Simulation summary

When NaAlSTe (space group Pmm2) is calculated with r²SCAN, the D$_{calc}$ is 3.097 g/cm3, the avg. NN distance r$_{NN}$ is 2.496 Å, the cell parameter a is 3.874 Å, the lattice constant b is 4.194 Å, the lattice constant c is 6.918 Å and the avg. NN distance at the Na site (4 neighbors) is 2.883 Å.